DFT results

At the r²SCAN+rVV10 level, Tl3SmSb2Se6 (space group C2/m) shows a V_zz(Sb) of -1.96 ×10²¹ V/m², an asymmetry parameter η of the Sb EFG tensor of 0.20, a modulus of the antimony nuclear quadrupole coupling e²Qq/h of 25.8 MHz and a highest Sb NQR frequency of 7.67 MHz.
At the r2SCAN meta-GGA level, Nb4SnC2N (space group P-6m2) shows a ρ × λ (worst axis) of 30.4 ×10⁻¹⁶ Ω m².
At the r²SCAN + spin-orbit coupling level, Sr2CrSbO6 (space group Fm-3m) shows an orbital contribution to the Cr magnetic moment with spins oriented along the c axis of -0.032 μB and a Cr orbital magnetic moment (spin quantization axis along a) of -0.032 μB.
At the r2SCAN meta-GGA level, LuB12 (space group Fm-3m) shows a V_zz(Lu) of 0.00 ×10²¹ V/m², a V_zz(B) of 1.18 ×10²¹ V/m², an asymmetry parameter η of the B EFG tensor of 0.91, a modulus of the boron nuclear quadrupole coupling e²Qq/h of 1.16 MHz and a highest B NQR frequency of 0.656 MHz.
According to r2SCAN meta-GGA, Ba2Pd2Al3 (space group C2/m) has a colour parameter L* of 76, a color coordinate a* of 1, a b* coordinate in CIELAB colour space of 6 and a C* of 6.
At the r²SCAN+rVV10 level, CsNaHgTe2 (space group I-4m2) shows a V_zz(Cs) of 0.22 ×10²¹ V/m², an asymmetry parameter η of the Cs EFG tensor of 0.00, a modulus of the cesium nuclear quadrupole coupling e²Qq/h of 0.019 MHz, a highest Cs NQR frequency of 0.004 MHz, a V_zz(Na) of -0.25 ×10²¹ V/m² and an asymmetry parameter η of the Na EFG tensor of 0.00.
At the r2SCAN meta-GGA level, Ca4Co2NiC5 (space group C2/m) shows a plasma frequency of 1.40 eV, an rms electron group velocity at E_F of 1.76 ×10⁵ m/s, a figure of merit ρ_0λ of 52.4 ×10⁻¹⁶ Ω m², a smallest principal plasma frequency of 0.37 eV, a largest principal value of ω_p of 2.27 eV and a resistivity × MFP along the best axis of 21.1 ×10⁻¹⁶ Ω m².
According to r2SCAN meta-GGA, W2MoAl (space group P42/mmc) has an electronic DOS at the Fermi energy of 0.40 per eV per atom.
According to r2SCAN meta-GGA, Au4GaBi (space group C2/m) has a V_zz(Ga) of -6.41 ×10²¹ V/m², an asymmetry parameter η of the Ga EFG tensor of 0.01, a modulus of the gallium nuclear quadrupole coupling e²Qq/h of 26.5 MHz, a highest Ga NQR frequency of 13.2 MHz, a V_zz(Bi) of -19.9 ×10²¹ V/m² and an asymmetry parameter η of the Bi EFG tensor of 0.49.
According to r²SCAN shifted to the HSE06 gap, CuPdO2 (space group Pmna) has a direct absorption onset at α = 1 μm⁻¹ of 3.14 eV, a calculated excess of the optical onset over the energy gap of 0.22 eV, a direct absorption onset at α = 10 μm⁻¹ of 3.16 eV, a direct absorption coefficient at 589 nm of 0.00 per μm and a limiting efficiency of a 0.5-micrometre-thick solar cell based on the direct absorption spectrum of 2.9 %.
According to r2SCAN meta-GGA, SrCa2Al9 (space group R-3m) has an Al–Al nearest-neighbor distance of 2.72 Å, a minimum calcium–aluminum bond distance d_min of 3.26 Å and a minimum strontium–aluminum bond distance d_min of 3.29 Å.
At the r²SCAN+rVV10 level, CoPt3O8 (space group R-3m) shows an average partial charge on cobalt by Bader partitioning of 1.61 e, an average partial charge on platinum by Bader partitioning of 1.63 e and an average partial charge on oxygen by Bader partitioning of -0.81 e.